Computed values

Formula & Symmetry & System & Method & Specific surface energy [J m⁻²] \\
\hline
TiFePt2 & P4/mmm & (212) surface & r2SCAN meta-GGA & 2.24 \\